compound; space group; functional; result
Ti4Nb2In; #12; r2SCAN; "ρλ figure of merit along the worst transport axis 30.4 ×10⁻¹⁶ Ω m²; degree of spin polarization of the current -1 %"
MgTiPd14; P4/mmm; r2SCAN; ρλ figure of merit along the worst transport axis 13.8 ×10⁻¹⁶ Ω m²
Ti3Pd4Zn2; #12; r2SCAN; ρλ figure of merit along the worst transport axis 55.7 ×10⁻¹⁶ Ω m²
Sc2Co2In; #71; r2SCAN; ρλ figure of merit along the worst transport axis 33.3 ×10⁻¹⁶ Ω m²